cluster of 2 W atoms on the bare monoclinic WO$_3$(001) surface, lowest-energy geometry found, no chemical reaction with the support | r2SCAN+rVV10 (remark: this method missed its lab check; may include a change of the surface itself; an atom lies within the surface; rests on an intact structure that is metastable against reacting with the surface) | cluster binding energy per atom vs. separated adatoms on the surface (positive = bound): -0.64 eV | adatom detachment energy (one atom, final state an isolated adatom): -1.27 eV | E/atom above the bulk metal: 2.47 eV | energy released per atom on forming the adsorbed cluster from free gas-phase atoms (positive if exothermic): 5.89 eV
gas-phase dissociative ionization e⁻ + Mo(NMe2)3 → Mo(NMe2)2 + NMe2⁺ (rearranged) + 2 e⁻ | r2SCAN-D4//ωB97X-D3(BJ) (remark: not checked against measurements) | thermochemical threshold at 0 K: 8.95 eV
polar orthorhombic (Pca21) HfO2 with Sc on 6.25% of the cation sites and compensating vacancies on 1.56% of the O sites, (001) film at +2% biaxial strain, one quasi-random Hf30Sc2O63 cell, uniform polarization reversal with oxygen crossing the cation planes, through Pbcm | DFT (LDA) (remark: not checked against measurements) | energy barrier for polarization reversal: 157.6 meV per formula unit | end-point energy difference of the switching path (final minus initial) at fixed dopant arrangement: 2.0 meV per formula unit | spontaneous polarisation along c, taken as half the switched charge: 67.8 μC/cm²
ordered Mg$_{0.25}$Zn$_{0.75}$Se [P$\bar{4}$3m], Re at the Zn position (ReZn), chemically ordered alloy, μ − μ$_{element}$ = 0 eV for Re and 0 eV for Zn | r2SCAN with HSE06 band edges + a polaron self-interaction correction (remark: not checked against measurements) | E$_{form}$ at the VBM (q = 0): 5.04 eV
alpha-quartz germanium dioxide [P3$_1$21], Rh at the Ge position (RhGe) | DFT (r2SCAN) | rhodium Bader net charge at a total defect charge of +2: 1.93 e | rhodium Bader net charge at a total defect charge of +1: 1.78 e | rhodium Bader net charge at a total defect charge of 0: 1.62 e | rhodium Bader net charge at a total defect charge of -3: 1.06 e
ordered Hf$_{0.5}$Zr$_{0.5}$O$_2$ [Pc], H-Al pair (H$_\text{i}$–Al$_\text{Zr}$), total spin moment of 1 μB in the -1 charge state and 0 μB in the -2 charge state, with a metastable structure in the -2 charge state | hybrid DFT (HSE06) (remark: one charge is never the lowest (negative U); the host itself traps this carrier about as well) | (1-/2-) thermodynamic transition level above the valence band edge: 5.49 eV | (1-/2-) thermodynamic transition level below the conduction band edge: 0.13 eV
amorphous In-Zn-O with In:Zn = 1:5, Zn atom (bonded to 4 O at 1.92 to 2.11 Å), melt-quench model no. 5, without defects | r2SCAN with semicore states (remark: such values missed their lab check; a learned potential made the glass) | ⁶⁷Zn NMR quadrupolar coupling parameter C_Q: -24.9 MHz
monoclinic zirconia [P2$_1$/c], Ge-Ge pair (GeZr–GeZr), charge +1, spin 1/2, about Ci symmetry, nucleus: Zr with 7 O at 2.01 to 2.31 Å, 2.26 Å from the atom with the most spin, mean of 2 alike | DD-PBE0 on HSE06 geometries (remark: the isotropic part is numerically unsure by about 3 MHz; the isotropic part lacks core polarization) | a$_{iso}$(⁹¹Zr): 2.30 MHz
Al$_3$Hf [I4/mmm], freestanding 0.7-nm-thick (112)-oriented thin film, D022 structure, 3 atomic planes, 300 K, transport direction [11$\bar{1}$] | DFT (r2SCAN) (remark: not checked against measurements) | width-normalised ballistic conductance for a chemical potential shift of -0.2 eV: 4.00 G₀/nm | width-normalised ballistic conductance for a chemical potential shift of -0.1 eV: 4.38 G₀/nm | width-normalised ballistic conductance for a chemical potential shift of +0.1 eV: 3.38 G₀/nm | width-normalised ballistic conductance for a chemical potential shift of +0.2 eV: 4.44 G₀/nm
Nb substituting for one Cu atom at a depth of 1.0 Å in Al-terminated θ-CuAl$_2$(001) | r2SCAN+rVV10 on rescaled rev-vdW-DF2 geometries (remark: the same calculation in rev-vdW-DF2 missed its lab check on pure metals; reference state: a whole plane shifted sideways, so it may depend on the slab's size) | energy of segregation from the corresponding site 3.5 Å deep to this site (negative if favorable): -0.84 eV
TaSi2 [P6222], dissolved Zr, rich limits set by the pure elements or spontaneous vacancies, ignoring other compounds | DFT (r2SCAN) (remark: this method missed its lab check; this route is in doubt) | Q (V_Ta mechanism, equilibrium, Ta-rich, from the most stable site): 9.06 eV | Q (V_Ta mechanism, equilibrium, Si-rich, from the most stable site): 7.68 eV
rutile tin dioxide [P4$_2$/mnm], Ga-F pair (GaSn–FO), charge +1, spin 1/2, about Cs symmetry, nucleus: Sn with 6 O at 2.05 to 2.09 Å, 4.86 Å from the atom with the most spin, mean of 2 alike | r2SCAN on HSE06 geometries | Voronoi spin population of the atom: 0.000 electrons
amorphous In-Ga-Zn oxide (In:Ga:Zn = 1:4:1), O atom (bonded to 2 Ga and 1 Zn at 1.84 to 2.00 Å), defect-free, quenched sample 8 | LAK on r2SCAN geometries (remark: such values missed their lab check; a learned potential made the glass) | ¹⁷O quadrupole coupling C_Q (eQV_zz/h): 4.97 MHz
amorphous InGaZnO_x (In/Ga/Zn molar ratio 4/1/1), O atom (bonded to 3 In and 1 Ga; 3.28 Å from the defect) at an O vacancy (charge +2; the missing O was bonded to 2 In and 1 Ga; nearest metals In at 2.3 Å, Ga at 2.6 Å, In at 2.8 Å, Zn at 3.0 Å and In at 3.8 Å) | HSE06 on r2SCAN geometries (remark: such values missed their lab check; a learned potential made the glass) | ¹⁷O quadrupole coupling C_Q (eQV_zz/h): 2.95 MHz
amorphous In-Ga oxide (In:Ga = 1:2), Ga atom (bonded to 5 O; 2.86 Å from the defect) at an O vacancy holding one H (charge +1; as H on metal; the missing O was bonded to 3 Ga; nearest metals Ga at 1.9 Å, Ga at 1.9 Å, Ga at 2.6 Å, In at 3.2 Å and Ga at 3.3 Å) | HSE06 on r2SCAN geometries (remark: such values missed their lab check; a learned potential made the glass) | ⁷¹Ga quadrupole coupling constant (C_Q): 16.4 MHz
zinc-blende GaP [F-43m], O on P's site, charge +1, C3v symmetry | DFT (r2SCAN) | average O–Ga bond length (3 bonds of the defect O, 64-site supercell, single k-point): 2.028 angstrom | total spin magnetic moment: 0 Bohr magnetons
one Na adatom on adsorbate-free anatase TiO$_2$(101) | r2SCAN+rVV10 (remark: this method missed its lab check on barriers) | surface migration energy by the hopping mechanism, easiest direction: 0.614 eV | adatom migration barrier for hopping in the second most favorable direction: 1.035 eV
CoSi2 [Fm-3m], cleavage through a sheet of Si on Co sites in the (111) plane, fluorite-type structure, 2.05 Si per nm² or 1 per 4 primitive cells of the plane, neutral cell, cut between atomic planes 1.53 Å apart, with Si outermost on both sides | DFT (r2SCAN) (remark: not checked against measurements) | change in relaxed work of separation per Si atom (bulk-to-surface segregation energy, negative if embrittling): -0.91 eV | change in relaxed work of separation ΔW$_{sep}$/W$_{sep}$,0 relative to the pure crystal: -8.9 % | Griffith work of fracture after relaxation (both fracture surfaces together): 3.06 J/m2
(2×1) dimer reconstruction of silicon (100) bearing one chemisorbed hydrogen atom on each dimer atom, reaction Si-H* + Ti(C5Me5)(OMe)3 → Si-Ti(C5Me5)(OMe)2* + MeOH (ligand exchange on a hydrogen-ended surface), 1.18 nm² supercell | r2SCAN+rVV10 (remark: not checked against measurements) | initial-state adsorption energy ΔE$_{ads}$ (negative if energetically favourable): -0.73 eV | energy of reaction ΔE$_r$ (reactants and products both separated): 0.65 eV | overall reaction energy at the most favourable site found (isolated reactants → isolated products): 0.40 eV | relative energy of the adsorbed product state before desorption (separated reactants = 0): 0.43 eV | gaseous product desorption energy: 0.23 eV
β-Si$_3$N$_4$ (0001) slab, Si-H coverage 6.0 nm⁻² and NH coverage 6.0 nm⁻², etch step (*N)2(*NH)SiH + H2O(g) → (*N)2SiH(OH)···*NH2 (H2O adding across the Si-N back bond (to *NH)), 1.50 nm² surface cell | r2SCAN+rVV10 | slab valence band maximum (VBM) including surface states, relative to vacuum, before reaction: -5.15 eV | position of the slab's lowest empty level prior to reaction, with the vacuum level set to zero: -0.64 eV | change in outward dipole moment per cell from the initial surface to the transition state: -0.16 e Å
(100) surface of LiF, reaction Li* + F* + en(g) → Li vacancy + LiF(en)(g) (en = ethylenediamine) at a top Li atom (originally bonded to 5 F), 1.18 nm² surface cell | r2SCAN+rVV10 (remark: not checked against measurements) | total reaction energy per atom removed: 2.78 eV
hafnium silicate [I4$_1$/amd], P-P pair (PSi–PSi), charge +1, spin 1/2, about C1 symmetry, nucleus: O with 1 P at 1.60 Å and 2 Hf at 2.23 to 2.29 Å, 1.6 Å from the atom with the most spin | hybrid DFT (HSE06) (remark: this charge is never the stable one) | Fermi contact hyperfine coupling a$_{iso}$ of ¹⁷O: -20.6 MHz | anisotropic part b of the ¹⁷O hyperfine interaction (A∥ = a$_{iso}$ + 2b): -4.59 MHz | nuclear quadrupole coupling constant of ¹⁷O: -5.92 MHz | nuclear quadrupole coupling asymmetry η: 0.42 | Voronoi spin population of the atom: 0.028 electrons | net s-electron spin within the atom's projector augmented-wave sphere: 0.002 electrons
otherwise H-saturated Ge(001)(2×1), reaction Si3H8(g) → Si3H7* + H* (dissociative adsorption) at the two atoms of one dimer (bare Ge and bare Ge), 2.56 nm² surface cell | r2SCAN+rVV10 | Si–Ge distance for the bond formed in the reaction, in the product: 2.38 angstrom | H–Ge distance for the bond formed in the reaction, in the product: 1.54 angstrom
HCOOH(ads) → COOH(ads) + H(ads) on acetylacetonate-covered Ir(111) (3.1 ligands/nm²), 1.61 nm² cell, acac: acetylacetonate | harmonic transition-state theory on optB88-vdW//rev-vdW-DF2 (remark: the same calculation in rev-vdW-DF2 missed its lab check on clean surfaces' barriers; the layer has a lower arrangement that the search missed; counts from the reactant's rearranged layer; the top may be too high, as its layer is in a higher form than the reactant's; the search may have missed a lower arrangement of the layer; any barrier to entering the layer is left out) | log10 of the reactive sticking probability at 300 °C, assuming no blocking by the layer: -5.5